DFT results

ZrN (zirconium nitride) (#225), in compression along [100], other stresses relaxed
functional: r2SCAN
remark: past the first instability in r2SCAN
length of the most stretched Zr–N bond at 14% compressive strain: 2.367 angstrom
length of the most stretched Zr–N bond at 16% compressive strain: 2.382 angstrom
length of the most stretched Zr–N bond at 18% compressive strain: 2.403 angstrom
length of the most stretched Zr–N bond at 20% compressive strain: 2.426 angstrom
length of the most stretched Zr–N bond at 22% compressive strain: 2.458 angstrom
length of the most stretched Zr–N bond at 23% compressive strain: 2.499 angstrom